Simulation summary

aqueous Ge(OH)3-OGe(OH)3 + HF reaction (Ge–O cleavage, GeO2 cluster model), 3 extra explicit H2O, [etchant] = 1 M, associative pathway by PBE0-D3(BJ)/SMD//B3LYP-D4 (remark: this method missed its lab check) => Gibbs free energy barrier at 25 °C (largest rise from the reactants or any preceding minimum) 30.7 kJ mol⁻¹, log10 of the per-bond transition state theory rate in s⁻¹ at 25 °C in 1 M etchant 7.4
aqueous cleavage of the Si-O bond of Si(CH2NH2)(OH)2-OSiH3 (a cluster model of a low-k film or a silane's monolayer) by OH⁻, 3 extra explicit H2O, [etchant] = 1 M, associative pathway by ωB97M-V/SMD//B3LYP-D4 (remark: this method missed its lab check) => Gibbs free energy barrier at 25 °C (largest rise from the reactants or any preceding minimum) 60.1 kJ mol⁻¹, log10 of the per-bond transition state theory rate in s⁻¹ at 25 °C in 1 M etchant 2.3, log10 k_Eyring (second order, per bond, k in L mol⁻¹ s⁻¹, dilute limit, 25 °C) 8.8
the aqueous cleavage of the Si-O bond of SiF3-OSO2OH (a cluster model of SiO2 in sulfuric acid) by F⁻, 3 further explicit waters, etchant at 1 mol/L, an alternative to the lowest path found, associative path by r2SCAN-D4/SMD//B3LYP-D4 (remark: this method missed its lab check) => Gibbs free energy barrier at 25 °C (largest rise from the reactants or any preceding minimum) 20.4 kJ mol⁻¹
aqueous cleavage of the Si-O bond of Si(OH)-O at a corner of the prism Si6O9, on the edge between its two triangles, whose other corners bear H (a cluster model of SiO2) by water, associative reaction in pure water with 3 more waters included explicitly by LC-ωPBE-D3(BJ)/SMD//B3LYP-D4 (remark: this method missed its lab check) => Gibbs free energy barrier at 25 °C (largest rise from the reactants or any preceding minimum) 94.9 kJ mol⁻¹, log10 k (Eyring, per bond, k in s⁻¹, 25 °C, pure water) -3.8
aqueous cleavage of the Si-O bond of Si(CH2SiH3)(OH)2-OSiH3 (a cluster model of a low-k film or a silane's monolayer) by water, associative reaction in pure water with 3 more waters included explicitly by ωB97M-V/C-PCM//B3LYP-D4 (remark: this method missed its lab check) => Gibbs free energy barrier at 25 °C (largest rise from the reactants or any preceding minimum) 108.2 kJ mol⁻¹, log10 k (Eyring, per bond, k in s⁻¹, 25 °C, pure water) -6.2
Ge-O bond breaking by HF(aq) in a cluster model of germanium (GeH2(GeH3)-OH), 3 extra explicit H2O, [etchant] = 1 M, associative pathway by PBE0-D3(BJ)/SMD//B3LYP-D4 (remark: this method missed its lab check) => Gibbs free energy barrier at 25 °C (largest rise from the reactants or any preceding minimum) 63.4 kJ mol⁻¹, log10 of the per-bond transition state theory rate in s⁻¹ at 25 °C in 1 M etchant 1.7
aqueous GeF3-SnH3 + HF reaction (Ge–Sn cleavage, GeSn cluster model), 3 extra explicit H2O, [etchant] = 1 M, associative alternative to the lowest pathway found by LC-ωPBE-D3(BJ)/SMD//B3LYP-D4 (remark: this method missed its lab check; rough, as a constrained structure stands in for a saddle) => Gibbs free energy barrier at 25 °C (largest rise from the reactants or any preceding minimum) 206.0 kJ mol⁻¹
the aqueous oxidation of the Ga-P bond of Ga(OH)2(H2O)-PH2 (a cluster model of GaP) by HO2⁻, 3 further explicit waters, etchant at 1 mol/L, an alternative to the lowest path found, multistep oxidation by LC-ωPBE-D3(BJ)/SMD//B3LYP-D4 (remark: this method missed its lab check; the metal has fewer neighbors than in many solids, so may react far more easily than its film; the metal may hold too few waters; ωB97M-V's barriers on metals are below measured ones) => Gibbs free energy barrier at 25 °C (largest rise from the reactants or any preceding minimum) 122.4 kJ mol⁻¹
the aqueous cleavage of the Si-Si bond of Si(SiH3)2(OH)-SiH3 (a cluster model of silicon) by HF2⁻, 3 further explicit waters, etchant at 1 mol/L, an alternative to the lowest path found, associative path by r2SCAN-D4/SMD//B3LYP-D4 (remark: this method missed its lab check) => Gibbs free energy barrier at 25 °C (largest rise from the reactants or any preceding minimum) 80.4 kJ mol⁻¹
Si–N bond-breaking reaction between H2F3⁻ and a cluster mimicking silicon nitride (SiF3-N(SiH3)2) under aqueous conditions, 3 extra explicit H2O, [etchant] = 1 M, associative pathway by ωB97M-V/SMD//B3LYP-D4 (remark: this method missed its lab check; ωB97M-V's Si-N barriers are far below those from measured etch rates) => Gibbs free energy barrier at 25 °C (largest rise from the reactants or any preceding minimum) 26.2 kJ mol⁻¹, log10 of the per-bond transition state theory rate in s⁻¹ at 25 °C in 1 M etchant 8.2, log10 k_Eyring (second order, per bond, k in L mol⁻¹ s⁻¹, dilute limit, 25 °C) 8.2
rupture of the Si–N linkage of Si(NH2)3–NHSi(NH2)3 (a molecular model of silicon nitride) on reaction with the F⁻ ion in water, 3 extra explicit H2O, [etchant] = 1 M, associative pathway by PBE0-D3(BJ)/SMD//B3LYP-D4 (remark: this method missed its lab check; ωB97M-V's Si-N barriers are far below those from measured etch rates) => Gibbs free energy barrier at 25 °C (largest rise from the reactants or any preceding minimum) 71.7 kJ mol⁻¹, log10 of the per-bond transition state theory rate in s⁻¹ at 25 °C in 1 M etchant 0.2
Sn-O bond breaking by H2O in the water-solvated Sn(OH)3-OSn(OH)3 cluster model of SnO2, 3 extra explicit H2O, pure water, hydrolysis reaction by r2SCAN-D4/SMD//B3LYP-D4 (remark: this method missed its lab check; the metal has fewer neighbors than in many solids, so may react far more easily than its film; the metal may hold too few waters; ωB97M-V's barriers on metals are below measured ones; forms with a further bridge, which can be much lower, were left out) => Gibbs free energy barrier at 25 °C (largest rise from the reactants or any preceding minimum) 44.3 kJ mol⁻¹, log10 k (Eyring, per bond, k in s⁻¹, 25 °C, pure water) 5.0
Ge-Si bond breaking by H2O in the water-solvated Ge(OH)3-SiH3 cluster model of SiGe, pure water, 3 explicit water molecules added, direct adduct-free alternative to the lowest pathway identified by r2SCAN-D4/SMD//B3LYP-D4 (remark: this method missed its lab check; ωB97M-V's barriers for Ge and SiGe are far above those from measured etch rates) => Gibbs free energy barrier at 25 °C (largest rise from the reactants or any preceding minimum) 161.6 kJ mol⁻¹
Ge-H bond cleavage in Ge(SiH3)2F-H (SiGe cluster model) by aqueous HF2⁻, 3 extra explicit H2O, [etchant] = 1 M, associative alternative to the lowest pathway found by PBE0-D3(BJ)/SMD//B3LYP-D4 (remark: this method missed its lab check; rough, as a constrained structure stands in for a saddle; ωB97M-V's barriers for Ge and SiGe are far above those from measured etch rates) => Gibbs free energy barrier at 25 °C (largest rise from the reactants or any preceding minimum) 119.3 kJ mol⁻¹
the aqueous cleavage of the Sc-O bond of Sc(OH)2(H2O)-OSc(OH)2(H2O) (a cluster model of Sc2O3) by HF2⁻, 3 further explicit waters, etchant at 1 mol/L, a path on which the metal first binds the new group by r2SCAN-D4/SMD//B3LYP-D4 (remark: this method missed its lab check; the metal has fewer neighbors than in many solids, so may react far more easily than its film; the metal may hold too few waters; ωB97M-V's barriers on metals are below measured ones; forms with a further bridge, which can be much lower, were left out) => Gibbs free energy barrier at 25 °C (largest rise from the reactants or any preceding minimum) 45.4 kJ mol⁻¹, log10 of the per-bond transition state theory rate in s⁻¹ at 25 °C in 1 M etchant 4.8
aqueous cleavage of the Ge-O bond of Ge(GeH3)3-OGeH3 (a cluster model of germanium's native oxide) by water, adduct-free direct route in pure H₂O, 3 explicit waters in addition to the reactants by ωB97M-V/SMD//B3LYP-D4 (remark: this method missed its lab check) => Gibbs free energy barrier at 25 °C (largest rise from the reactants or any preceding minimum) 100.4 kJ mol⁻¹, log10 k (Eyring, per bond, k in s⁻¹, 25 °C, pure water) -4.8